DFT results

[PBEsol ΔSCF on HSE06 geometries] amorphous InGa3Zn2O8 capped with amorphous Al2O3, O atom (bonded to 1 Al at 1.74 Å, 1 Ga at 1.85 Å and 1 Zn at 2.01 Å; 4.0 Å from the defect's centre; 1.1 Å into the amorphous InGa3Zn2O8 from the interface) at an O vacancy with added 2 H (charge +4; 1.1 Å into the amorphous Al2O3 from the interface) in a stack (remark: atoms' shifts narrowly missed their lab check; one small model of the interface; includes a wider rearrangement of the stack; atoms move off their sites; the passivant doesn't stay bonded at the defect): O 1s BE shift (reference: mean peak position inside the amorphous InGa3Zn2O8, defect absent) = 0.66 eV, initial-state (IS) core-level shift ΔEIS of O 1s, with the mean binding energy inside the defect-free amorphous InGa3Zn2O8 taken as zero = 0.17 eV, core-hole relaxation contribution to the O 1s chemical shift vs. the defect-free a-InGa3Zn2O8 interior average = 0.49 eV
[transition-state theory on r2SCAN-D4//PBE0-D3(BJ)] gas-phase reaction TiI4 + SiH4 → TiHI3 + SiH3I (remark: not checked against measurements; the saddle lies below the separated products): lg(k′/s⁻¹) at 200 °C and 100 Pa coreactant partial pressure, pseudo-first-order = -9.3, lg(k′/s⁻¹) at 300 °C and 100 Pa coreactant partial pressure, pseudo-first-order = -7.1, lg(k′/s⁻¹) at 400 °C and 100 Pa coreactant partial pressure, pseudo-first-order = -5.6
[HSE06 on r2SCAN geometries] a-InGaZnO (In:Ga:Zn = 1:1:2), 90 O atoms, defect-free, quenched sample 5 (remark: such values missed their lab check; a learned potential made the glass): avg. ¹⁷O QCC magnitude (C_Q, all sites) = 3.82 MHz, average magnitude of C_Q(¹⁷O) for the 42 O atoms bonded to 3 metals = 5.07 MHz, average magnitude of C_Q(¹⁷O) for the 48 O atoms bonded to 4 metals = 2.73 MHz
[PBEsol + Boltzmann transport with a constant mean free path] cubic Laves phase ScNi2, r2SCAN structure (remark: the same calculation in r2SCAN missed its lab check): ordinary low-field Hall coefficient RH at 295 K (negative for electrons) = 0.784 ×10⁻¹⁰ m³/C
[HSE06] oxygen-deficient ferroelectric o-phase Hf0.25Zr0.75O2 (Pca2_1), uncompensated, O-site vacancy fraction 6.25%, stress-free, one quasi-random Zr24Hf8O60 cell, single domain, axis 1 the long one and 3 along the polarization as counted from fluorite (remark: not checked against measurements): piezoelectric coefficient d33 = -3.8 pm/V, piezoelectric coefficient d31 = -2.6 pm/V, piezoelectric coefficient d32 = -2.2 pm/V, piezoelectric coefficient d15 = -3.0 pm/V, piezoelectric coefficient d24 = 6.4 pm/V, substrate-clamped piezoelectric response d33,f along c = -5.34 pm/V
[ωB97M-V//ωB97X-D3(BJ)] gaseous MoCl(OtBu), name: (tert-butoxo)chloromolybdenum (remark: not checked against measurements): EA_ad = 1.42 eV
[LAK on r2SCAN geometries] amorphous In-Ga-Zn oxide (In:Ga:Zn = 1:1:4), O atom (bonded to 1 Ga and 2 Zn; 2.96 Å from the defect) at an O vacancy (charge +2; the missing O was bonded to 1 In and 3 Zn; nearest metals Zn at 2.4 Å, Zn at 2.4 Å, Zn at 2.4 Å, In at 2.6 Å and Zn at 3.1 Å) (remark: such values missed their lab check; a learned potential made the glass; includes a lasting rearrangement of the glass): ¹⁷O quadrupolar coupling constant C_Q = 3.43 MHz
[r2SCAN ΔSCF on r2SCAN+rVV10 geometries] amorphous Al2O3 with a surface fluorine density of 7.2 nm⁻², C atom (bonded to 3 H and In, and to Al of the surface) of intact adsorbed InMe3, coverage 0.90 per nm² (remark: its lab check passed, but had no case like this; one small patch, and a learned potential made the glass; the surface is metastable, as it has a lower form; at best metastable, as a reacted form is lower; a bond of the surface opens): C 1s core-electron binding energy (CEBE) from the adsorbate-free substrate's vacuum level on a scale anchored to one measured line = 290.42 eV
[PW6B95-D3(BJ)//ωB97X-D3(BJ)] product complex of the gas-phase ligand exchange Rh(acac)(cod) + Al(CH3)3 → Rh(CH3)(cod) + Al(acac)(CH3)2, singlet; acac: acetylacetonate, cod: 1,5-cyclooctadiene (remark: not checked against measurements): H(298 K) − ΣH(free reactants, 298 K) = -164.9 kJ/mol
[r2SCAN-D4//ωB97X-D3(BJ)] gas-phase electron-impact dissociative ionization SO2F + e⁻ → O⁺ + SOF + 2e⁻ (remark: not checked against measurements): thermochemical onset at 0 K = 17.59 eV
[RPBE] Ru2Al3 (I4/mmm, no. 139), Os2Al3-type structure, in tension along [001], other stresses relaxed: σ_true (tension, ε = 15%) = 14.3 GPa, σ_true (tension, ε = 17.5%) = 14.3 GPa, σ_true (tension, ε = 18.8%) = 14.2 GPa, σ_true (tension, ε = 20%) = 13.8 GPa
[transition-state theory on r2SCAN+rVV10 (no better than guessing on published processes)] bare Cu(111) as against amorphous SiO2 with 4.1 × 10¹⁴ OH/cm², initial uptake of bis(cyclopentadienyl)cobalt after the inhibitor acetylacetone (enol) (100 Pa; a layer with a one-molecule gap in each cell wherever it stays), precursor at 10 Pa (remark: this method missed its lab check on sticking probabilities; first steps on ideal surfaces, not a film's selectivity; one patch of a glass that a learned potential made; the slab has a lower form; this approach missed its lab check on selectivity; uptake on Cu(111) is rough): log10 uptake rate on Cu(111) minus log10 uptake rate on SiO2 at 150 °C = -0.5, log10 uptake rate on Cu(111) minus log10 uptake rate on SiO2 at 250 °C = -0.8, log10 uptake rate on Cu(111) minus log10 uptake rate on SiO2 at 350 °C = -0.8